formula & space group & case & measured & theory & remark & result \\
\hline
CsCrSe$_2$ (cesium chromium selenide) & R$\bar{3}$m, #166 & (11$\bar{2}$0) surface plane, 5.8 Å thick layer & - & MACE-MPA-0 (machine-learned potential) & - & γ$_{surf}$ 0.25 J/m² \\
In$_4$Sr$_2$O$_7$N & Pma2, #28 & dopant pair: middle & - & r²SCANh & doubtful: it includes the strain energy of another functional's geometry & E$_{int}$ of the pair (< 0 for attraction) 0.091 eV \\
beta-silver gallium oxide & - & substitutional Zn impurity at the Ga site ($\mathrm{Zn_{Ga}}$), 1 in every 8 substituted & undoped AgGaO2 (β, cristobalite structure, Pna21): band gap 2.18 eV & hybrid DFT (HSE06) & - & calculated max. energy gap near E$_F$ 1.195 eV; calculated energy gap between occupied and unoccupied states 0.055 eV; total spin moment per cell 1 Bohr magnetons; largest atomic spin magnetic moment 0.294 Bohr magnetons \\
Pt$_3$TeSe$_5$ & R3, #146 & - & - & HSE06+D3(BJ) & - & calculated E$_{gap}$ 0.00 eV \\
CaMnF$_5$ (calcium manganese fluoride) & C2/c, #15 & - & - & DFT-PBEsol & not the ground state & largest atomic spin magnetic moment 3.310 Bohr magnetons \\
calcium iridate & P6$_3$22, #182 & substitutional Pt impurity at the Ir site ($\mathrm{Pt_{Ir}}$), 1 in every 6 substituted & - & hybrid DFT (HSE06) & doubtful: it includes the strain energy of another functional's geometry & ΔE$_{sub}$ 0.08 eV \\
ScInGaN3 & P3m1 & Zr substituting for Sc (site 2 of 2), 1 in 6 & - & DFT-PBEsol & - & ΔE$_{sub}$ 0.87 eV \\
intermetallic Ba$_2$Ca$_3$Ag$_2$ & C2/m, #12 & - & - & hybrid DFT (HSE06) & - & calculated E$_{gap}$ 0.00 eV \\
Nb$_2$WAlC$_2$ (niobium tungsten aluminum carbide) & P3m1, #156 & substitutional Cr impurity at the W site ($\mathrm{Cr_{W}}$) (3-fold site), 1 in every 8 substituted & - & DFT (r2SCAN) & doubtful: the cells may differ in a second way, such as a distortion that only some of them made, so their differences needn't come from the stated change & ΔE$_{sub}$ 0.11 eV \\
intermetallic PdAuSnBi & P3m1, #156 & - & - & DFT (r2SCAN) & - & cell volume per atom 22.9 Å³/atom \\
Co$_4$InSe$_8$ (cobalt indium selenide) & I$\bar{4}$m2, #119 & - & - & DFT (LDA) & - & electronic DOS in a window of about ±0.4 eV centered on the Fermi energy 0.726 states/eV per atom \\
sodium peroxide & Immm, #71 & (0 1 0) surface plane, 9.7 Å thick layer & - & TASK & - & ionization energy 3.52 eV \\
Ti$_6$ZnTe$_2$ (titanium zinc telluride) & P$\bar{6}$2m, #189 & - & - & DFT (r2SCAN) & - & lattice parameter a 7.076 angstrom; unit cell dimension c 3.721 angstrom; calculated density 6.255 g/cm3; average nearest-neighbor distance 2.670 angstrom; minimum interatomic distance 2.509 angstrom \\
NaCl-type tin selenide & - & (1 1 0) surface plane, 14.7 Å thick layer & - & MS1 & - & γ$_{surf}$ 0.34 J/m² \\
trivanadium tetrasulfide & P6$_3$/m, #176 & substitutional Ti impurity at the vanadium site ($\mathrm{Ti_{V}}$), 1 in every 12 substituted & - & PBEsol+DMFT & - & largest long-lived d-shell local moment in the paramagnetic state 0.579 Bohr magnetons; maximum instantaneous local moment of a d shell 1.920 Bohr magnetons \\
Mg6MnGa2 & P-62m & (10-10) surface, 20.8 Å film & - & vdW-DF-cx & not the ground state & electron work function 3.88 eV \\